Computed values

With r2SCAN, we obtain for a neutral tantalum interstitial (Ta_{i}) in hexagonal TaPbS2 (P6_3/mmc) (calculated in a cell of 32 atoms) a N(E) within ~0.4 eV of EF of 0.288 states/eV per atom.
Calculations on cubic Rb8SnGeS8 (F-43m) with PBE (remark: doubtful: it includes the strain energy of another functional's geometry) yield a formation energy referenced to the P-43m phases of Rb4GeS4 and Rb4SnS4 of 2.405 meV atom⁻¹.